Computed values

HSE06 on r²SCAN geometries gives an O atom (bonded to 4 Zn; 2.91 Å from the defect) at an O vacancy holding one H (charge -1; as H on metal; the missing O was bonded to 2 Ga and 1 Zn; nearest metals Ga at 1.8 Å, Zn at 1.9 Å, Ga at 2.7 Å, Ga at 3.1 Å and Ga at 3.4 Å) in a-In–Ga–Zn–O with cation ratio In:Ga:Zn = 1:1:4 (remark: such values missed their lab check; a learned potential made the glass; it may ionize in a larger cell; metals trap two of the electrons, and in HSE06 such forms are almost never as stable as charge +1) a ¹⁷O QCC (C_Q) of -2.29 MHz.
DFT (r2SCAN) gives an O atom (bonded to 2 In and 1 Ga; 2.84 Å from the defect) at interstitial H (charge -1; as a hydroxyl; nearest metals Ga at 2.4 Å, Ga at 2.5 Å, Ga at 2.5 Å, Ga at 2.7 Å and In at 3.3 Å) in a-In–Ga–Zn–O with cation ratio In:Ga:Zn = 1:3:2 (remark: such values missed their lab check; a learned potential made the glass; it may ionize in a larger cell; metals trap two of the electrons, and in HSE06 such forms are almost never as stable as charge +1) a ¹⁷O QCC (C_Q) of 3.93 MHz and a η_Q of 0.20.
LAK on r²SCAN geometries gives an O atom (bonded to 1 In and 2 Ga; 2.92 Å from the defect) at interstitial H (charge +1; as a hydroxyl; nearest metals In at 2.7 Å, Ga at 2.7 Å, In at 2.7 Å, Ga at 2.8 Å and In at 2.9 Å) in amorphous indium gallium oxide with an atomic In:Ga ratio of 1:1 (remark: such values missed their lab check; a learned potential made the glass; includes a lasting rearrangement of the glass) a ¹⁷O QCC (C_Q) of 5.07 MHz.
DFT (r2SCAN) gives an O atom (neighbours Ga at 1.90 Å (which has 4 O), Ga at 1.95 Å (4 O), Ga at 1.98 Å (4 O); 2.73 Å from the defect) at an O vacancy holding one H (charge -1; as H on metal; the missing O was bonded to 1 Ga and 3 Zn; nearest metals Zn at 2.0 Å, Ga at 2.2 Å, Zn at 2.5 Å, Zn at 2.5 Å and Zn at 2.7 Å) in InGaZnO₄ in a low-density amorphous state at 5.53 g/cm³ (remark: such values missed their lab check; a learned potential made the glass; it may ionize in a larger cell; metals trap two of the electrons, and in HSE06 such forms are almost never as stable as charge +1) a ¹⁷O QCC (C_Q) of 5.74 MHz and a η_Q of 0.67.